DFT results

Crystal	Space group	Case	Functional	Remark	Result
cubic Cs1 N2 Nb1	Fd-3m	hole transport	r2SCAN + SOC	-	Seebeck coefficient at 600 K (doping 1e+18 per cm³) 706 μV/K; Seebeck coefficient at 600 K (doping 1e+19 per cm³) 507 μV/K; Seebeck coefficient at 600 K (doping 1e+20 per cm³) 309 μV/K; Seebeck coefficient at 600 K (doping 1e+21 per cm³) 114 μV/K
Sr6CaZr(BO3)6	R-3	electrons	HSE06 + SOC	The electrons are so heavy that they may hop rather than move in bands, which the calculation assumes	Seebeck coefficient at 600 K (doping 1e+18 per cm³) -782 μV/K; Seebeck coefficient at 600 K (doping 1e+19 per cm³) -584 μV/K; Seebeck coefficient at 600 K (doping 1e+20 per cm³) -385 μV/K; Seebeck coefficient at 600 K (doping 1e+21 per cm³) -186 μV/K
hexagonal Pt2 Si1	P-62m	hole transport	r2SCAN + SOC	The undoped crystal's own electrons and holes change the coefficient by 10 μV/K or more up to 10²¹ per cm³ at 300 K, up to 10²¹ at 600 K and up to 10²¹ at 900 K, and the second set's often at heavier doping and lower temperature too. Those values hang on the overlap, and on giving electrons and holes the same relaxation time. HSE06 gives these bands no gap	Seebeck coefficient at 600 K (doping 1e+18 per cm³) 14 μV/K; Seebeck coefficient at 600 K (doping 1e+19 per cm³) 14 μV/K; Seebeck coefficient at 600 K (doping 1e+20 per cm³) 14 μV/K; Seebeck coefficient at 600 K (doping 1e+21 per cm³) 13 μV/K
orthorhombic B4 W1 Y1	Pbam	hole transport	HSE06 + SOC	-	Seebeck coefficient at 600 K (doping 1e+18 per cm³) 96 μV/K; Seebeck coefficient at 600 K (doping 1e+19 per cm³) 368 μV/K; Seebeck coefficient at 600 K (doping 1e+20 per cm³) 217 μV/K; Seebeck coefficient at 600 K (doping 1e+21 per cm³) 70 μV/K
wurtzite ZnS	P63mc	holes	r2SCAN + SOC	-	Seebeck coefficient at 600 K (doping 1e+18 per cm³) 668 μV/K; Seebeck coefficient at 600 K (doping 1e+19 per cm³) 470 μV/K; Seebeck coefficient at 600 K (doping 1e+20 per cm³) 278 μV/K
monoclinic S2 Se1 Sr6 Te3	C2/m	conduction-band electrons	HSE06 + SOC	-	Seebeck coefficient at 600 K (doping 1e+18 per cm³) -575 μV/K; Seebeck coefficient at 600 K (doping 1e+19 per cm³) -378 μV/K; Seebeck coefficient at 600 K (doping 1e+20 per cm³) -189 μV/K; Seebeck coefficient at 600 K (doping 1e+21 per cm³) -51 μV/K
orthorhombic Bi4 O12 Ti3	Aea2	conduction-band electrons	r2SCAN + SOC	-	Seebeck coefficient at 600 K (doping 1e+18 per cm³) -606 μV/K; Seebeck coefficient at 600 K (doping 1e+19 per cm³) -409 μV/K; Seebeck coefficient at 600 K (doping 1e+20 per cm³) -220 μV/K; Seebeck coefficient at 600 K (doping 1e+21 per cm³) -87 μV/K
RbAsF6	R-3	electrons	HSE06 + SOC	-	Seebeck coefficient at 600 K (doping 1e+18 per cm³) -556 μV/K; Seebeck coefficient at 600 K (doping 1e+19 per cm³) -359 μV/K; Seebeck coefficient at 600 K (doping 1e+20 per cm³) -174 μV/K; Seebeck coefficient at 600 K (doping 1e+21 per cm³) -49 μV/K
monoclinic YBO3	-	conduction-band electrons	HSE06 + SOC	-	Seebeck coefficient at 600 K (doping 1e+18 per cm³) -734 μV/K; Seebeck coefficient at 600 K (doping 1e+19 per cm³) -536 μV/K; Seebeck coefficient at 600 K (doping 1e+20 per cm³) -339 μV/K; Seebeck coefficient at 600 K (doping 1e+21 per cm³) -153 μV/K
cubic Au1 In1 Li2	F-43m	hole transport	HSE06 + SOC	-	Seebeck coefficient at 600 K (doping 1e+18 per cm³) 0 μV/K; Seebeck coefficient at 600 K (doping 1e+19 per cm³) 0 μV/K; Seebeck coefficient at 600 K (doping 1e+20 per cm³) 0 μV/K; Seebeck coefficient at 600 K (doping 1e+21 per cm³) -1 μV/K
tetragonal B4 Ir4 Y1	P4_2/n	conduction-band electrons	r2SCAN + SOC	The undoped crystal's own electrons and holes change the coefficient by 10 μV/K or more up to 10²¹ per cm³ at 300 K, up to 10²¹ at 600 K and up to 10²¹ at 900 K, and the second set's often at heavier doping and lower temperature too. Those values, of which some even have their sign reversed, hang on the overlap, and on giving electrons and holes the same relaxation time. r2SCAN can close a real gap. HSE06 gives these bands no gap	Seebeck coefficient at 600 K (doping 1e+18 per cm³) 10 μV/K; Seebeck coefficient at 600 K (doping 1e+19 per cm³) 10 μV/K; Seebeck coefficient at 600 K (doping 1e+20 per cm³) 10 μV/K; Seebeck coefficient at 600 K (doping 1e+21 per cm³) 11 μV/K
orthorhombic Ca1 Ga4 O8 Sr1	Imm2	conduction-band electrons	r2SCAN + SOC	-	Seebeck coefficient at 600 K (doping 1e+18 per cm³) -455 μV/K; Seebeck coefficient at 600 K (doping 1e+19 per cm³) -261 μV/K; Seebeck coefficient at 600 K (doping 1e+20 per cm³) -98 μV/K